Calculated properties

At the PBEsol level, Ti₂Ta₂NbCo₅ (space group P4/mmm) (remark: doubtful) shows a d_max from Co to its first coordination shell of 3.017 Å.
According to PBE, ordered Ge₁.₅Si₀.₅C (space group P3m1) (external pressure of 3 GPa) has a volume per atom of 15 Å³/atom.